Si-for-C substitution in the near-interface region of the SiO₂/4H-SiC(11-20) stack, 2.0 Å into the 4H-SiC from interface 2, at a site bonded to 4 Si
functional: TASK
remark: one site in one model; shallow levels aren't counted; includes a wider rearrangement of the stack; its depth differs with its charge
stable charge state q at EF = EV (4H-SiC): 2 e
stable charge q for a Fermi energy at the 4H-SiC conduction-band edge: 0.00 e